Simulation summary

* ZnSc4Hf(AsO4)6 in Imm2, neutral oxygen monovacancy (V(O)), μ_O at the O-rich limit: r²SCAN formation energy 2.33 eV
* FeAl6Ge4S12 in I-43m: r2SCAN+rVV10 formation energy -0.66 eV/atom
* ordered Mg0.75Zn0.25O in R-3m: HSE06 computed band gap 5.25 eV
* Al4W3N8(20-21) slab in P6_3/mmc: r²SCAN surface energy 2.11 J/m2